crystal; system; method; remark; result
reaction H2O* + O* → 2 OH* on Si-terminated C54-TiSi2(111); -; harmonic transition-state theory on RPBE//rev-vdW-DF2; -; "log10 of the forward rate constant in s⁻¹ (200 °C, per site at unit coverages) 11.3; log10 of the forward rate constant in s⁻¹ (300 °C, per site at unit coverages) 11.3; log10 of the forward rate constant in s⁻¹ (400 °C, per site at unit coverages) 11.4; log10 of the backward rate constant in s⁻¹ (300 °C, per site at unit coverages) 10.5"
θ-TaN(0001), with a full layer of NH in the places of the next N; HfCl4 adsorbed, lateral cell area: 0.89 nm²; optB88-vdW//r²SCAN+rVV10; "not checked against measurements; its electronic state is in doubt"; molecular adsorption energy (negative if bound) -1.26 eV